| crystal | space group | functional | remark | energy of formation [eV per atom] |
|---|---|---|---|---|
| ZnIrF6 | R-3 | HSE06 | doubtful: it includes the strain energy of another functional's geometry | -1.91 |
| AsGa7Sb6 | I-4m2 | r2SCAN | - | -0.25 |
| AgB2Ba2S6 | C2/m | MACE-MPA-0 (machine-learned potential) | - | -1.01 |
| Ag2PtSc | P4/mmm | PBEsol | - | -0.46 |
| HfZr2Ag | P4/mmm | HSE06 | doubtful: it includes the strain energy of another functional's geometry | -0.06 |
| Cd2O8SiSn2 | C2/m | PBEsol+D3 | doubtful: it includes the strain energy of another functional's geometry | -1.74 |
| Cd2GaInPt4 | P4/mmm | PET-MAD-S 1.6 (machine-learned potential) | - | -0.49 |
| La5OsSe4 | I4/m | HSE06 | - | -1.77 |
| Cu5Pd2 | C2/c | vdW-DF2 | doubtful: it includes the strain energy of another functional's geometry | 0.01 |
| CrRaS2 | P4/nmm | LDA | - | -1.27 |
| BCo6Hf2 | Fm-3m | LDA | doubtful: it includes the strain energy of another functional's geometry | -0.50 |
| Pb2Pd2Y | I4/mmm | AM05 | doubtful: it includes the strain energy of another functional's geometry | -0.25 |
| BaCuZn3 | Pm-3m | MACE-MPA-0 (machine-learned potential) | - | -0.08 |
| Ga3La4 | R-3 | r2SCAN+SOC | - | -0.54 |
| CrS4Zr4 | I4/m | r2SCAN | - | -1.35 |
| Ge6Si3C | I-4m2 | r2SCAN | - | 0.25 |